{"formula": "Ba₃TaTi₂O₉", "sg": "P3̄m1", "xc": "PBEsol", "density of states within about 0.4 eV of the Fermi level [states/eV per atom]": 0.210}
{"formula": "Hf₂Ti₇C₆", "sg": "P1", "xc": "r2SCAN", "density of states within about 0.4 eV of the Fermi level [states/eV per atom]": 0.528}
{"formula": "Mn₅B₂Sn", "sg": "I4/mcm", "xc": "SCAN+rVV10", "density of states within about 0.4 eV of the Fermi level [states/eV per atom]": 0.530, "spin polarisation near the Fermi level [%]": 9.11, "largest spin moment on one atom [μB]": 2.767}
{"formula": "SnPbGe₂", "sg": "Cc", "xc": "r2SCAN", "density of states within about 0.4 eV of the Fermi level [states/eV per atom]": 0.097, "energy relative to the Pmc21 order [meV/atom]": 1.758}
{"formula": "La6LuSe8", "sg": "Fm-3m", "xc": "r2SCAN", "density of states within about 0.4 eV of the Fermi level [states/eV per atom]": 0.476, "shear modulus (Hill average) [GPa]": 34.59, "Young's modulus (Hill average) [GPa]": 87.72, "elastic constant C11 [GPa]": 151.5, "elastic constant C12 [GPa]": 18.86, "elastic constant C44 [GPa]": 21.67}
{"formula": "Ta₄MoRuC₂N₄", "sg": "Cm", "case": "(001) biaxial strain, ε = +1%", "xc": "LAK", "density of states within about 0.4 eV of the Fermi level [states/eV per atom]": 0.400}
{"formula": "Mn3Pt12Cu", "sg": "P4/mmm", "xc": "PBEsol+SOC", "density of states within about 0.4 eV of the Fermi level [states/eV per atom]": 0.912, "largest spin moment on one atom [μB]": 3.716, "largest orbital moment on one atom, in size [μB]": 0.024}
{"formula": "EuHg", "sg": "Pm-3m", "case": "started as CsCl type", "xc": "PBEsol+D3(BJ)+U", "density of states within about 0.4 eV of the Fermi level [states/eV per atom]": 0.605, "spin polarisation near the Fermi level [%]": -0.80, "largest spin moment on one atom [μB]": 6.760}
{"formula": "CoIrPt₄Al₈", "sg": "C2/m", "xc": "r2SCAN", "density of states within about 0.4 eV of the Fermi level [states/eV per atom]": 0.173}
{"formula": "Ta2TiMo9", "sg": "Immm", "xc": "TM", "density of states within about 0.4 eV of the Fermi level [states/eV per atom]": 0.556}
{"formula": "CoAuAg₄Sn₆", "sg": "P3̄m1", "xc": "SG4", "density of states within about 0.4 eV of the Fermi level [states/eV per atom]": 0.470}
{"formula": "Cu₃ZnAl₂", "sg": "Imma", "case": "(001) biaxial strain, ε = -2.4%", "xc": "r2SCAN", "density of states within about 0.4 eV of the Fermi level [states/eV per atom]": 0.165, "mean in-plane stress, positive in tension [GPa]": -7.681}
{"formula": "Sr4In2Hg6Sn3Ge5", "sg": "Fmm2", "xc": "HISS", "density of states within about 0.4 eV of the Fermi level [states/eV per atom]": 0.205}
{"formula": "In₆O", "sg": "R3̄m", "xc": "PBEsol", "density of states within about 0.4 eV of the Fermi level [states/eV per atom]": 0.396}
{"formula": "TaSe₅", "sg": "Cmcm", "case": "at 1.5 GPa", "xc": "HISS", "density of states within about 0.4 eV of the Fermi level [states/eV per atom]": 0.256}
{"formula": "MoAu₄", "sg": "C2/m", "case": "in the unit cell of CrAu₄", "xc": "WC", "density of states within about 0.4 eV of the Fermi level [states/eV per atom]": 0.798, "largest spin moment on one atom [μB]": 1.432}
{"formula": "PdAg6Au2In3", "sg": "P3m1", "case": "on the lattice of PdNi6Au2In3", "xc": "r2SCAN", "density of states within about 0.4 eV of the Fermi level [states/eV per atom]": 0.234}
{"formula": "Nb₃WFe₂", "sg": "P4/mmm", "case": "magnetic moments reversed on every other (100) plane", "xc": "SCAN", "density of states within about 0.4 eV of the Fermi level [states/eV per atom]": 0.833, "largest spin moment on one atom [μB]": 1.605}
{"formula": "Ti3Co2Ni", "sg": "C2/c", "case": "-1.5% uniaxial strain along [001]", "xc": "r2SCAN", "density of states within about 0.4 eV of the Fermi level [states/eV per atom]": 0.604, "energy relative to the unstrained cell [meV/atom]": 2.289, "uniaxial stress, positive in tension [GPa]": -3.343}
{"formula": "BaLuP2O8", "sg": "P-3m1", "case": "+1% biaxial strain in the (0001) plane", "xc": "optB86b-vdW", "density of states within about 0.4 eV of the Fermi level [states/eV per atom]": 0.796}
{"formula": "AgCuIn", "sg": "P-6m2", "case": "at 9 GPa", "xc": "WC", "density of states within about 0.4 eV of the Fermi level [states/eV per atom]": 0.212}
{"formula": "Cu₃AlGa₂Te₆", "sg": "Cm", "case": "Cm-type order, 40% pairs of dissimilar atoms", "xc": "PBEsol", "density of states within about 0.4 eV of the Fermi level [states/eV per atom]": 0.172, "energy relative to the P31m order [meV/atom]": -12.15}
{"formula": "BaCaCuZn₄Ge₃", "sg": "P4̄m2", "case": "(001) biaxial strain, ε = +3%", "xc": "r2SCAN+SOC", "density of states within about 0.4 eV of the Fermi level [states/eV per atom]": 0.324}
{"formula": "HfC12", "sg": "Fm-3m", "xc": "r2SCAN", "density of states within about 0.4 eV of the Fermi level [states/eV per atom]": 0.366}